First-principles data

Q: What does PET-MAD-S 1.6 (machine-learned potential) give for Tl3SeF (space group P2_1/m) (remark: without LO-TO splitting)?
A: The highest phonon wavenumber at q = 0 (without LO–TO splitting) is 237 cm^-1.

Q: What does MACE-MPA-0 (machine-learned potential) give for ZnCaGe (space group P-6m2) (remark: without LO-TO splitting)?
A: The highest phonon wavenumber at q = 0 (without LO–TO splitting) is 210 cm^-1.

Task: estimate the PBEsol result for La5YIn6 (space group Immm) (remark: without LO-TO splitting).
Answer: highest phonon wavenumber at q = 0 (without LO–TO splitting) 152 cm^-1

Q: What does MACE-MPA-0 (machine-learned potential) give for PdFe3Mn2 (space group C2/m) (remark: without LO-TO splitting)?
A: The highest phonon wavenumber at q = 0 (without LO–TO splitting) is 209 cm^-1.

Task: estimate the PET-OMat-S+D3(BJ) (machine-learned potential) result for BiSc2SbTe6 (space group Pm) (remark: without LO-TO splitting).
Answer: highest phonon wavenumber at q = 0 (without LO–TO splitting) 235 cm^-1

Q: What does PET-OMAD-S+D3(BJ) (machine-learned potential) give for Cd4ZnS4Te (space group R3m) (remark: without LO-TO splitting)?
A: The highest phonon wavenumber at q = 0 (without LO–TO splitting) is 324 cm^-1.

Q: What does PBEsol give for GaCuMn (space group P-62m) (remark: without LO-TO splitting)?
A: The highest phonon wavenumber at q = 0 (without LO–TO splitting) is 250 cm^-1.

Q: What does MACE-MPA-0 (machine-learned potential) give for AgCoY4 (space group C2/c) (remark: without LO-TO splitting)?
A: The highest phonon wavenumber at q = 0 (without LO–TO splitting) is 185 cm^-1.

Q: What does PBEsol give for Al2Pt3 (space group P6_3/mmc) (remark: without LO-TO splitting)?
A: The highest phonon wavenumber at q = 0 (without LO–TO splitting) is 433 cm^-1.

Q: What does EAM (force field) give for Al6Ag (space group I4/mmm) (remark: without LO-TO splitting)?
A: The highest phonon wavenumber at q = 0 (without LO–TO splitting) is 282 cm^-1.

Q: What does PBEsol give for Sn6Au3NiPd2 (space group C2/m) (remark: without LO-TO splitting)?
A: The highest phonon wavenumber at q = 0 (without LO–TO splitting) is 206 cm^-1.

Task: estimate the PBEsol result for Hf2RuAu6 (space group C2/m) (remark: without LO-TO splitting).
Answer: highest phonon wavenumber at q = 0 (without LO–TO splitting) 178 cm^-1

Q: What does PET-MAD-S 1.6 (machine-learned potential) give for In2Cu2Sb (space group C2/m) (remark: without LO-TO splitting)?
A: The highest phonon wavenumber at q = 0 (without LO–TO splitting) is 214 cm^-1.

Task: estimate the PET-OMat-S (machine-learned potential) result for Co2Mo2W (space group I4mm) (remark: without LO-TO splitting).
Answer: highest phonon wavenumber at q = 0 (without LO–TO splitting) 242 cm^-1

Task: estimate the PBEsol result for Ti3MoGa2 (space group P4/mmm) (remark: without LO-TO splitting).
Answer: highest phonon wavenumber at q = 0 (without LO–TO splitting) 279 cm^-1

Q: What does PBEsol give for Pt2FeW (space group I4/mmm) (remark: without LO-TO splitting)?
A: The highest phonon wavenumber at q = 0 (without LO–TO splitting) is 235 cm^-1.

Q: What does PBEsol give for NiPd2Pt2Fe4 (space group C2/m) (remark: without LO-TO splitting)?
A: The highest phonon wavenumber at q = 0 (without LO–TO splitting) is 249 cm^-1.

Task: estimate the PBEsol result for RuTl2Cl2Br4 (space group C2/m) (remark: without LO-TO splitting).
Answer: highest phonon wavenumber at q = 0 (without LO–TO splitting) 329 cm^-1

Q: What does PET-OMat-S (machine-learned potential) give for Pd2Co (space group Immm) (remark: without LO-TO splitting)?
A: The highest phonon wavenumber at q = 0 (without LO–TO splitting) is 210 cm^-1.

Q: What does PBEsol give for Mn2Te3 (space group P6_3/mcm) (remark: without LO-TO splitting)?
A: The highest phonon wavenumber at q = 0 (without LO–TO splitting) is 209 cm^-1.

Q: What does SevenNet-l3i5 (machine-learned potential) give for Pt2Sc3 (space group P-3m1) (remark: without LO-TO splitting)?
A: The highest phonon wavenumber at q = 0 (without LO–TO splitting) is 222 cm^-1.

Q: What does PBEsol give for Ni5Pt4 (space group C2/m) (remark: without LO-TO splitting)?
A: The highest phonon wavenumber at q = 0 (without LO–TO splitting) is 235 cm^-1.

Task: estimate the PBEsol result for CaLa3Pt2 (space group Pmc21) (remark: without LO-TO splitting).
Answer: highest phonon wavenumber at q = 0 (without LO–TO splitting) 180 cm^-1

Task: estimate the PBEsol result for Hf2Zr2CN (space group Cmmm) (remark: without LO-TO splitting).
Answer: highest phonon wavenumber at q = 0 (without LO–TO splitting) 618 cm^-1

Q: What does SevenNet-l3i5 (machine-learned potential) give for Al3CuCa2 (space group P6_3/mmc) (remark: without LO-TO splitting)?
A: The highest phonon wavenumber at q = 0 (without LO–TO splitting) is 279 cm^-1.

Q: What does MACE-MPA-0 (machine-learned potential) give for Pb6S5Te (space group P2/m) (remark: without LO-TO splitting)?
A: The highest phonon wavenumber at q = 0 (without LO–TO splitting) is 255 cm^-1.

Q: What does PET-OMAD-S (machine-learned potential) give for Ir2LaGeSi (space group I4mm) (remark: without LO-TO splitting)?
A: The highest phonon wavenumber at q = 0 (without LO–TO splitting) is 377 cm^-1.

Q: What does PET-OMat-S (machine-learned potential) give for GaNiZr4 (space group P4/mcc) (remark: without LO-TO splitting)?
A: The highest phonon wavenumber at q = 0 (without LO–TO splitting) is 232 cm^-1.

Q: What does PET-MAD-S 1.6+D3(BJ) (machine-learned potential) give for InSnAgSe3 (space group Cmcm) (remark: without LO-TO splitting)?
A: The highest phonon wavenumber at q = 0 (without LO–TO splitting) is 212 cm^-1.

Q: What does PBEsol give for MnAgBr3 (space group C2/m) (remark: without LO-TO splitting)?
A: The highest phonon wavenumber at q = 0 (without LO–TO splitting) is 185 cm^-1.

Task: estimate the MACE-MPA-0 (machine-learned potential) result for Sc5SbSe5 (space group C2/m) (remark: without LO-TO splitting).
Answer: highest phonon wavenumber at q = 0 (without LO–TO splitting) 276 cm^-1

Task: estimate the PBEsol result for Mo3Ti3Ge2Si (space group P-62m) (remark: without LO-TO splitting).
Answer: highest phonon wavenumber at q = 0 (without LO–TO splitting) 456 cm^-1